Simulation summary

Calculations on a Si-for-Hf substitution (SiHf) in ferroelectric orthorhombic HfO2 (net spin 0 μB at charge 0 and 1 μB at charge -1, in a metastable form at charge 0) with HISS (remark: other motions may carry the capture; the carrier changes its orbital on the way; from an extrapolated curve; such barriers missed their lab check, and real ones can be far lower) yield a Marcus barrier for hole capture in charge state -1 of 1.20 eV.
Calculations on a P–H defect pair (P_Si–H_i) in 4H-SiC (on the hexagonal site of Si, net spin 1 μB at charge +1 and 0 μB at charge 0, in a metastable form at charge +1) with r²SCAN (remark: one charge is never the lowest (negative U); from an extrapolated curve; such barriers missed their lab check, and real ones can be far lower) yield a Marcus activation energy for electron capture by the defect in charge state +1 of 0.95 eV and a Marcus barrier for hole capture in charge state 0 of 0.06 eV.
Calculations on a vacancy of O next to a vacancy of O in α-quartz SiO2 (P3221) (net spin 0 μB at charge +2 and 1 μB at charge +1) with HSE06 (remark: one charge is never the lowest (negative U); an unsure charge correction; other motions may carry the capture; the carrier changes its orbital on the way; such barriers missed their lab check, and real ones can be far lower) yield a Marcus activation energy for electron capture by the defect in charge state +2 of 0.92 eV.